compound; space group; system; theory; remark; result
Pt_W defect in a free-standing 2H-WSe2 monolayer; -; -; rev-vdW-DF2; such values missed their lab check; "double acceptor level (2-/1-) above Ev 1.98 eV; double acceptor level (2-/1-) below Ec -0.38 eV; vacuum-aligned ε(-1/-2) -3.34 eV"
zinc-blende GaAs; F-43m; Cu on Ga's site next to a vacancy of As, in its lowest form at each charge; hybrid DFT (HSE06); -; "relaxation volume of the defect with charge -1, electron chemical potential at the VBM -14.2 Å3; relaxation volume (charge state -1, electron reservoir at the CBM) -32.9 Å3; minimum dE_f/dε over defect orientations for biaxial tensile strain in the (001) plane, q = -1, EF at the VBM 43 meV/%; largest (most positive) strain derivative of the formation energy among defect orientations, (001) biaxial tension, charge state -1, Fermi level at the valence band maximum 134 meV/%; rate of change of the formation energy with uniaxial-stress tensile strain along [110], q = -1, Fermi energy at the valence band edge, lowest value over orientations 9 meV/%; formation energy change per unit tensile strain under [110] uniaxial stress, highest value over orientations, q = -1, EF at the valence band maximum 110 meV/%"
gas-phase reaction [Ti(nPr)4]2 → 2 Ti(nPr)4; -; -; ωB97M(2)//PBE0-D3(BJ); "not checked against measurements; the dimer is a loose pair"; Δ_dissH(298 K) 31.3 kJ mol⁻¹
clean Si(001)-(2×1) surface with rebonded SB step edges; -; reaction SiH3CH3(g) → SiH2CH3* + H* (dissociative adsorption) at the two atoms of the upper terrace's last dimer (bare Si and bare Si), lateral cell area of 4.73 nm²; r2SCAN+rVV10; "not checked against measurements; the steps were kept buckled, though a level form with spins is lower in some methods"; reaction energy ΔE, separated reactants → product -2.19 eV